formula  symmetry  system  theory  remark  result
tetragonal CrN  I4/mmm  (001) biaxial strain, ε = -4.5%  GGA-PBEsol  -  magnetization M 0.00 μ_B/atom
WC-type VN  P-6m2  -  LDA (VWN)  -  mean Fermi speed 2.425 10⁵ m/s
orthorhombic Cd2SSe  I212121  -  PBEsol+D3(BJ)  doubtful: it includes the strain energy of another functional's geometry  E_f -0.56 eV atom⁻¹
cubic NaAg3I4  P-43m  (001) biaxial strain, ε = +0.75%  GFN1-xTB (tight binding)  -  m_e* 0.27 m₀
rhombohedral In2PBr  R3m  -  LDA  -  softest optical mode frequency at q = 0 (negative if unstable) 25.41 cm-1
NbTaN2  P-3m1  on the lattice of HfTaN2  GGA-PBEsol  -  basal-plane ρλ 13.14 10⁻¹⁶ Ω m²; c-axis resistivity scaling figure of merit (ρ_0λ) 16.40 10⁻¹⁶ Ω m²
cubic perovskite PbZrO3  -  -  HSEsol  -  calculated band gap 3.37 eV
cubic Au  Fm-3m  (001) in-plane biaxial strain of +4.5%, no out-of-plane cell relaxation  GGA-PBEsol  -  density of electronic states g(E) within roughly 0.2 eV on either side of the Fermi level 0.312 states/eV per atom; mean Fermi speed 12.83 10⁵ m/s
orthorhombic Bi2TiAlO6  Amm2  uniaxial strain ε = +1% along [010]  GGA-PBEsol  -  magnetization M 0.05 μ_B/atom
BaPbZr2O6  P4/mmm  +0.5% biaxial strain in the (001) plane  GGA-PBE  -  a 4.231 Å; lattice parameter c 8.390 Å; density ρ 6.888 g cm⁻³; avg. NN distance r_NN 2.277 Å; minimum distance from Pb to its nearest neighbors 2.971 Å; first-shell Pb bond distance (max.) 2.992 Å
monoclinic Mg3CdZn2O6  Cm  (001) biaxial strain, ε = +2%  PBE0@PBE  -  calculated band gap 3.62 eV
monoclinic Rh2AgCu3  Pm  -  GGA-PBEsol  -  mean Rh-site bond distance (CN = 12) 2.659 Å
CoNi2Al  R-3m  -  r²SCAN+rVV10  -  magnetization M 0.66 μ_B/atom
rhombohedral Cd3Mg4S4Se3  R3m  -  GGA-PBEsol  doubtful: the differences between the cells may be largely numerical noise or rounding  harmonic mean of the directional hole effective masses 0.440 m₀
CoPtBr4  -  isolated sheet  GGA-PBEsol  -  avg. NN distance r_NN 2.499 Å; separation of the outermost nuclei along the surface normal 2.812 Å; a 3.751 Å; lattice constant b 6.411 Å; mean Pt-site bond distance (CN = 6) 2.583 Å
orthorhombic TiGeSi2O8  Immm  (100) in-plane biaxial strain of +2%, no out-of-plane cell relaxation  r²SCAN  doubtful  ΔE vs. the undeformed cell 11.14 meV/atom